Simulation summary

| Crystal | Case | Functional | Remark | Binding energy to a neighbouring Ni vacancy (positive if they attract) [eV] | Barrier to hop into a neighbouring Ni vacancy [eV] |
|---|---|---|---|---|---|
| Mo_Ni substitutional defect in amorphous Ni60Nb40 | averaged over sites | r2SCAN | not checked against measurements; a learned potential made the glass; only 1 site gave a value; sites were chosen for an easy hop of the host's atom | -0.10 | 0.10 |
| Rh_Ni substitutional defect in amorphous Ni60Nb40 | averaged over sites | PBEsol on r2SCAN geometries | not checked against measurements; a learned potential made the glass; only 2 sites gave a value; sites were chosen for an easy hop of the host's atom | 0.13 | 0.29 |
| Ru_Ni substitutional defect in amorphous Ni50Zr50 | averaged over sites | r2SCAN | not checked against measurements; a learned potential made the glass; only 1 site gave a value; sites were chosen for an easy hop of the host's atom | -0.06 | 0.63 |